Calculated properties

At the r2SCAN level, Os7V2C (space group No. 194) shows a density of 18.57 g/cm³, an energy relative to competing phases of 23 meV/atom, a cohesive energy of 7.56 eV atom⁻¹ and a DOS at the Fermi level of 0.55 per eV per atom.
At the r2SCAN+rVV10 level, W2As4Te3Se (space group Pm) shows a density of 7.53 g/cm³, an energy relative to competing phases of 31 meV/atom and a cohesive energy of 4.04 eV atom⁻¹.
At the r2SCAN level, BeWSiC2 (space group No. 156) shows a density of 8.02 g/cm³, an energy relative to competing phases of 406 meV/atom, a cohesive energy of 6.19 eV atom⁻¹ and a DOS at the Fermi level of 0.08 per eV per atom.
According to r2SCAN, SnMg2GeN4 (space group No. 7) has a density of 4.80 g/cm³, an energy relative to competing phases of 6 meV/atom and a cohesive energy of 4.33 eV atom⁻¹.
In experiments on V3N (hexagonal), the density is 5.98 g/cm³. According to r2SCAN, V3N (space group No. 36) has a density of 6.13 g/cm³, an energy relative to competing phases of 86 meV/atom, a cohesive energy of 5.44 eV atom⁻¹ and a DOS at the Fermi level of 0.64 per eV per atom.
At the r2SCAN level, ScGeAsTe4 (space group No. 62) shows a density of 5.38 g/cm³, an energy relative to competing phases of 41 meV/atom and a cohesive energy of 3.33 eV atom⁻¹.
According to r2SCAN+rVV10, NaPaO3 (space group R-3c) has a density of 6.85 g/cm³, an energy relative to competing phases of 34 meV/atom and a cohesive energy of 6.63 eV atom⁻¹.
At the r2SCAN level, Zr7Mg2N9 (space group No. 164) shows a density of 6.36 g/cm³, an energy relative to competing phases of 42 meV/atom, a cohesive energy of 6.58 eV atom⁻¹ and a DOS at the Fermi level of 0.20 per eV per atom.
According to r2SCAN+rVV10, Ag3LuTe3 (space group No. 148) has a density of 7.82 g/cm³, an energy relative to competing phases of 23 meV/atom and a cohesive energy of 3.65 eV atom⁻¹.
At the r2SCAN level, TcSi2 (space group No. 180) shows a density of 6.60 g/cm³, an energy relative to competing phases of 225 meV/atom, a cohesive energy of 5.50 eV atom⁻¹ and a DOS at the Fermi level of 0.45 per eV per atom.
At the r2SCAN level, TiZrZn2N4 (space group No. 26) shows a density of 5.33 g/cm³, an energy relative to competing phases of 27 meV/atom and a cohesive energy of 5.13 eV atom⁻¹.
At the r2SCAN level, TaCuLi2S4 (space group No. 111) shows a density of 3.18 g/cm³, an energy relative to competing phases of 34 meV/atom and a cohesive energy of 4.48 eV atom⁻¹.
At the PBEsol level, Sc2O (space group No. 164) shows a density of 3.86 g/cm³, an energy relative to competing phases of 49 meV/atom and a DOS at the Fermi level of 0.89 per eV per atom.
According to r2SCAN, MnGeO4 (space group P21/c) has a density of 5.71 g/cm³, an energy relative to competing phases of 6 meV/atom and a cohesive energy of 4.99 eV atom⁻¹.
According to r2SCAN+rVV10, MgCdTe2 (space group I-42d) has a density of 4.79 g/cm³, an energy relative to competing phases of 3 meV/atom and a cohesive energy of 2.81 eV atom⁻¹.
Measurements on Ge3N4 (rhombohedral, R-3) find a density of 5.25 g/cm³ (pycnometry). At the r2SCAN level, trigermanium tetranitride (space group No. 215) shows a density of 5.57 g/cm³, an energy relative to competing phases of 184 meV/atom and a cohesive energy of 4.38 eV atom⁻¹.
Experimentally, BeH2 (amorphous) has a density of 0.65 g/cm³ (298 K). At the r2SCAN level, BeH2 (space group P42/mnm) shows a density of 1.09 g/cm³, an energy relative to competing phases of 155 meV/atom and a cohesive energy of 2.76 eV atom⁻¹.
At the r2SCAN+rVV10 level, La4Be5B11O27F (space group P1) shows a density of 4.78 g/cm³, an energy relative to competing phases of 16 meV/atom and a cohesive energy of 6.91 eV atom⁻¹.
According to r2SCAN+U, magnesium molybdate (space group No. 14) has a density of 3.17 g/cm³ and an energy relative to competing phases of 64 meV/atom.
According to r2SCAN, Pd4Lu5La2Li (space group No. 123) has a density of 9.19 g/cm³, an energy relative to competing phases of 42 meV/atom, a cohesive energy of 4.55 eV atom⁻¹ and a DOS at the Fermi level of 0.66 per eV per atom.
At the r2SCAN+rVV10 level, MgSn3Ge4Te8 (space group R3m) shows a density of 6.16 g/cm³, an energy relative to competing phases of 45 meV/atom and a cohesive energy of 3.25 eV atom⁻¹.
At the r2SCAN level, Al3BaTlO6 (space group No. 215) shows a density of 3.95 g/cm³, an energy relative to competing phases of 67 meV/atom and a cohesive energy of 5.80 eV atom⁻¹.
According to r2SCAN+U, UWO6 (space group P21/c) has a density of 6.50 g/cm³ and an energy relative to competing phases of 14 meV/atom.
According to rev-vdW-DF2, TaCdS2 (space group No. 194) has a density of 7.21 g/cm³, an energy relative to competing phases of 57 meV/atom and a DOS at the Fermi level of 0.52 per eV per atom.
At the r2SCAN+rVV10 level, CdNa2Br4 (space group No. 55) shows a density of 4.17 g/cm³, an energy relative to competing phases of 17 meV/atom and a cohesive energy of 2.82 eV atom⁻¹.
According to r2SCAN, Pd8H7 (space group No. 225) has a density of 10.49 g/cm³, an energy relative to competing phases of 46 meV/atom, a cohesive energy of 3.33 eV atom⁻¹ and a DOS at the Fermi level of 0.23 per eV per atom.
At the r2SCAN level, Ga4MgLi2 (space group No. 194) shows a density of 4.61 g/cm³, an energy relative to competing phases of 10 meV/atom, a cohesive energy of 2.60 eV atom⁻¹ and a DOS at the Fermi level of 0.16 per eV per atom.
At the r2SCAN level, Nb3Ta2Cs5O10F10 (space group No. 7) shows a density of 5.42 g/cm³, an energy relative to competing phases of 15 meV/atom and a cohesive energy of 5.69 eV atom⁻¹.
At the r2SCAN+rVV10 level, Ba3Se4 (space group C2/m) shows a density of 4.86 g/cm³, an energy relative to competing phases of 87 meV/atom and a cohesive energy of 4.48 eV atom⁻¹.
According to r2SCAN+rVV10, Sn3In10Tl2Te19 (space group No. 5) has a density of 5.95 g/cm³, an energy relative to competing phases of 31 meV/atom and a cohesive energy of 3.00 eV atom⁻¹.
According to r2SCAN, Bi3ScO7 (space group C2221) has a density of 8.35 g/cm³, an energy relative to competing phases of 91 meV/atom, a cohesive energy of 4.48 eV atom⁻¹ and a DOS at the Fermi level of 0.07 per eV per atom.
According to r2SCAN, ZnCd3Se4 (space group No. 215) has a density of 5.49 g/cm³, an energy relative to competing phases of 9 meV/atom and a cohesive energy of 2.63 eV atom⁻¹.